Calculated properties

Within r2SCAN+rVV10, a surface Ru atom (bonded to 9 Ru, and to N of the adsorbate; 1.1 Å below the adsorbate-free surface's top heavy atom; one of 2 alike) beside intact adsorbed Sn(NMe2)4 on Ru(0001)-p(2×2)-O (θ = 1/4, hcp sites) (coverage 0.99 per nm²) (remark: at best metastable, as a reacted form is lower; a bond of the surface opens) is found to have a shortest bond length Ru-Ru of 2.63 Å, a longest bond length Ru-Ru of 2.76 Å and a bond length Ru-N (to the adsorbate) of 2.23 Å.